DFT results

tetragonal ScGaAl [No. 129]; hybrid DFT (HSE06); density of states within about 0.2 eV of the Fermi level 0.505 states/eV per atom
rhombohedral BaTl2As2 [No. 166]; DFT-PBEsol; density of states within about 0.2 eV of the Fermi level 0.045 states/eV per atom
orthorhombic Ti3Pd [No. 63]; DFT-PBEsol; density of states within about 0.2 eV of the Fermi level 1.330 states/eV per atom
rhombohedral La2SnN [No. 166], in the Y2SnN lattice; r2SCAN+D3(BJ); density of states within about 0.2 eV of the Fermi level 0.497 states/eV per atom; mean Fermi velocity 4.242 10⁵ m/s
orthorhombic TiMo2Al [No. 40]; DFT-PBEsol; density of states within about 0.2 eV of the Fermi level 1.063 states/eV per atom; shear modulus (Hill average) 84.91 GPa; Young's modulus (Hill average) 222.3 GPa; Poisson's ratio (Hill average) 0.309; longitudinal speed of sound in a polycrystal 6.479 km/s; transverse speed of sound in a polycrystal 3.407 km/s
tetragonal TiWRu6 [No. 123]; DFT-PBEsol; density of states within about 0.2 eV of the Fermi level 1.169 states/eV per atom; shear modulus (Hill average) 146.0 GPa; Young's modulus (Hill average) 377.4 GPa; elastic constant C11 441.4 GPa; elastic constant C12 230.6 GPa; elastic constant C13 238.7 GPa
cubic MgTiAuPd [No. 216]; rVV10; density of states within about 0.2 eV of the Fermi level 0.905 states/eV per atom; mean Fermi velocity 3.517 10⁵ m/s; shear modulus (Hill average) 38.69 GPa; Young's modulus (Hill average) 104.8 GPa; elastic constant C11 149.6 GPa; elastic constant C12 104.6 GPa
TiP-type ZrAs, at 10 GPa; LDA (VWN); density of states within about 0.2 eV of the Fermi level 0.290 states/eV per atom
rhombohedral PtTe [No. 166], (0001) in-plane biaxial strain of -1.6%; HISS; density of states within about 0.2 eV of the Fermi level 0.372 states/eV per atom; mean Fermi velocity 9.666 10⁵ m/s
bcc V, input structure in space group R-3m; N12-SX; density of states within about 0.2 eV of the Fermi level 1.184 states/eV per atom; mean Fermi velocity 6.092 10⁵ m/s; energy relative to the bcc structure 0.00 meV/atom
Ta2Al [P-62m]; r2SCAN+rVV10; density of states within about 0.2 eV of the Fermi level 0.915 states/eV per atom
tetragonal CaMg2Ag2 [No. 139]; DFT-PBEsol; density of states within about 0.2 eV of the Fermi level 0.494 states/eV per atom
hexagonal ScAgGa [No. 187], +1.5% uniaxial deformation along [1-100]; hybrid DFT (HSE06); density of states within about 0.2 eV of the Fermi level 0.499 states/eV per atom; mean Fermi velocity 5.547 10⁵ m/s; energy relative to the unstrained cell 2.014 meV/atom; uniaxial stress, positive in tension 2.210 GPa
TiRh4 [I4/m]; mBEEF; density of states within about 0.2 eV of the Fermi level 0.681 states/eV per atom
Sc4AlGaN2 [P-6m2]; hybrid DFT (HSE06); density of states within about 0.2 eV of the Fermi level 0.417 states/eV per atom
MgLaPt2P2 [P-3m1]; vdW-DF-C09; density of states within about 0.2 eV of the Fermi level 0.330 states/eV per atom
hexagonal Zr2BTe [No. 194]; DFT (LDA); density of states within about 0.2 eV of the Fermi level 0.524 states/eV per atom
Sn2NbTe2 [I4/mmm]; vdW-DF2; density of states within about 0.2 eV of the Fermi level 0.792 states/eV per atom
Hf2TaSe4Te2 [P3m1], -1% uniaxial strain along [1-100]; rVV10; density of states within about 0.2 eV of the Fermi level 0.404 states/eV per atom; energy relative to the unstrained cell 0.611 meV/atom; uniaxial stress, positive in tension -0.781 GPa
Ta2WGeSi5 [C2]; DFT-PBEsol; density of states within about 0.2 eV of the Fermi level 0.263 states/eV per atom; shear modulus (Hill average) 149.2 GPa; Young's modulus (Hill average) 359.1 GPa; Poisson's ratio (Hill average) 0.203; longitudinal speed of sound in a polycrystal 6.379 km/s; transverse speed of sound in a polycrystal 3.894 km/s
Mg2Cu [P63/mmc], on the lattice of Mg2Pd; MS1; density of states within about 0.2 eV of the Fermi level 0.299 states/eV per atom
cubic MgY3C [No. 221], +3% strain along [110], no Poisson relaxation; DFT-PBEsol; density of states within about 0.2 eV of the Fermi level 1.376 states/eV per atom; energy relative to the unstrained cell 7.438 meV/atom; uniaxial stress, positive in tension 3.342 GPa
Co3InN [Pm-3m]; PBEsol+SOC; density of states within about 0.2 eV of the Fermi level 0.694 states/eV per atom; largest spin moment on one atom 0.829 μB; largest orbital moment on one atom, in size 0.038 μB
cubic Pb4GeSn3 [No. 215]; PBEsol+SOC; density of states within about 0.2 eV of the Fermi level 0.144 states/eV per atom
BaSrCu3O5 [Amm2], -2% biaxial strain in the (001) plane; DFT-PBEsol; density of states within about 0.2 eV of the Fermi level 0.321 states/eV per atom; energy relative to the unstrained cell 5.652 meV/atom; mean in-plane stress, positive in tension -3.276 GPa
orthorhombic NbSi [No. 62]; DFT (r2SCAN); density of states within about 0.2 eV of the Fermi level 0.514 states/eV per atom; energy relative to the Cmcm structure 18.33 meV/atom
monoclinic W2VS3Se3 [No. 8]; SCAN+rVV10; density of states within about 0.2 eV of the Fermi level 0.360 states/eV per atom
monoclinic Mo2H [No. 12]; DFT (r2SCAN); density of states within about 0.2 eV of the Fermi level 0.676 states/eV per atom; mean Fermi velocity 5.271 10⁵ m/s; Drude plasma energy (mean over directions) 7.230 eV; resistivity times mean free path, ρλ (mean over directions) 5.750 10⁻¹⁶ Ω m²
monoclinic Cu2Ag3 [No. 12]; SOGGA; density of states within about 0.2 eV of the Fermi level 0.283 states/eV per atom
Si2C [I-4m2]; vdW-DF-cx; density of states within about 0.2 eV of the Fermi level 0.209 states/eV per atom
tetragonal SrPtZn2Si [No. 107]; DFT-PBEsol; density of states within about 0.2 eV of the Fermi level 0.356 states/eV per atom; shear modulus (Hill average) 35.44 GPa; Young's modulus (Hill average) 93.62 GPa; elastic constant C11 142.4 GPa; elastic constant C12 32.82 GPa; elastic constant C13 75.87 GPa
Ti2ZnN MAX phase, +2.4% uniaxial deformation along [1-100]; DFT (r2SCAN); density of states within about 0.2 eV of the Fermi level 0.456 states/eV per atom; energy relative to the unstrained cell 6.268 meV/atom; uniaxial stress, positive in tension 6.586 GPa